Q: What does optB88-vdW//rev-vdW-DF2 give for the elementary step SiCl₂CH₃* + * → SiClCH₃* + Cl* on Ru(0001) (remark: the same calculation in rev-vdW-DF2 missed its lab check)?
A: The E$_a$ from the adsorbed reactant is 0.14 eV.

Task: estimate the RPBE//rev-vdW-DF2 result for the reaction RhHCl2* → RhCl2* + H* on Al/Rh-terminated RhAl(110).
Answer: E$_a$ from the adsorbed reactant 0.24 eV

Q: What does RPBE//rev-vdW-DF2 give for the surface reaction SiH$_3$OC(CH$_3$)(CHC(CH$_3$)(O))(ads) → acac(ads) + SiH$_3$(ads) on CoSi$_2$(111) with Si termination (acac: acetylacetonate) (remark: a lower, chelated state may have been missed; the reactant is unbound in this method, so this means little)?
A: The E$_a$ from the adsorbed reactant is 0.39 eV.

Q: What does RPBE//rev-vdW-DF2 give for decomposition of surface-bound Mo(cyclo-CCHCHCHCHCH)(C$_6$H$_6$) to adsorbed Mo(C$_6$H$_6$) and adsorbed cyclo-CCHCHCHCHCH on molybdenum (110) (remark: the barrier may be too low, as DFT didn't follow the whole path; the barrier may be far too high, as the path may not begin at the reactant's lowest pose)?
A: The E$_a$ from the adsorbed reactant is 0.38 eV.

Task: estimate the rev-vdW-DF2 result for the reaction Al(CH3)Cl* → Al(CH3)* + Cl* on Cu(111) (remark: this method missed its lab check; the saddle has no imaginary mode on a rigid slab).
Answer: E$_a$ from the adsorbed reactant 0.26 eV

Task: estimate the rev-vdW-DF2 result for the dissociation of adsorbed AlClI$_2$ into adsorbed AlI$_2$ and Cl on the Al/Ir-terminated IrAl(110) surface (remark: this method missed its lab check; further bonds break past the saddle).
Answer: E$_a$ from the adsorbed reactant 0.79 eV and apparent activation barrier, referenced to the gas-phase reactant -2.43 eV

Task: estimate the RPBE//rev-vdW-DF2 result for CCCCC* dissociation into CCCC* and C* on the Ru/Si-terminated (110) surface of CsCl-type RuSi.
Answer: E$_a$ from the adsorbed reactant 2.08 eV

Task: estimate the rev-vdW-DF2 result for the dissociation of adsorbed CH$_3$C into adsorbed CH$_2$C and H on the N/Ti-terminated TiN(100) surface (remark: this method missed its lab check; the saddle has no imaginary mode on a rigid slab).
Answer: E$_a$ from the adsorbed reactant 0.96 eV